DFT results

compound & space group & system & functional & remark & result \\
\hline
In3GaAs4 & Amm2 & Cd substituting for In (site 2 of 4), 1 in 12 & LDA & doubtful: it includes the strain energy of another functional's geometry & substitution energy 0.75 eV \\
Fe5CoPd3Pt & Pmm2 & - & EAM (force field) & - & K$_0$ 171 GPa \\
FePtNi & - & (100) film, thickness ≈ 8 Å, indices referred to the ordered cell, Mn substituted for the outermost Fe & r²SCAN & - & N(E) within ~0.2 eV of E$_F$ 0.625 states/eV per atom; spin polarization near E$_F$ -47.79 %; largest local magnetic moment (spin contribution) 3.997 Bohr magnetons \\
Ti6IrPd & Pm-3 & neutral Pd vacancy, 32-atom cell & rev-vdW-DF2 & - & N(E) within ~0.4 eV of E$_F$ 1.451 states/eV per atom \\
tetragonal V$_2$S & #129 & sheet, 3-layer & r2SCAN+D3(BJ) & - & average nearest-neighbor distance ⟨d$_{NN}$⟩ 2.404 angstrom; separation of the outermost nuclei along the surface normal 24.07 angstrom; avg. interlayer spacing 8.862 angstrom \\
monoclinic Ti$_8$Co$_2$PdSb$_4$ & #5 & Ta incorporated on the Ti sublattice (Ta$_\text{Ti}$), sublattice concentration 1/16 & HSE & doubtful: it includes the strain energy of another functional's geometry & substitution energy 0.54 eV \\
hexagonal Hf$_6$Si$_2$P(10-10) surface & #189 & film thickness 12.4 Å & HSE & - & work function Φ 3.91 eV \\
CoPtCu2 & P4mm & (110) surface, 3.8 Å film & GGA-PBEsol & - & average nearest-neighbor distance ⟨d$_{NN}$⟩ 2.408 angstrom; z$_{max}$ − z$_{min}$ of the slab's atomic positions 1.972 angstrom; shortest nearest-neighbor distance 2.377 angstrom \\
orthorhombic Ca$_2$Nb$_4$IrPt$_3$ & #38 & - & r²SCAN & doubtful: it relaxed to a cell whose proportions differ from the given one's by over 8% & computed band gap E$_g$ 0.00 eV \\
monoclinic Y$_2$ScAlN$_4$(010) surface & #12 & film thickness 4.9 Å & GGA-PBEsol & - & surface energy σ 2.45 J/m² \\
Zr3Ti4As4 & Immm & neutral Zr interstitial, 33-atom cell & OFR2 & - & N(E) within ~0.4 eV of E$_F$ 0.607 states/eV per atom \\
monoclinic Ti$_3$C$_2$O & #12 & neutral vacancy on the C sublattice (V$_\text{C}$) (site 3 of 3), 36 atoms/cell & r2SCAN+D3(BJ) & - & N(E) within ~0.4 eV of E$_F$ 0.372 states/eV per atom \\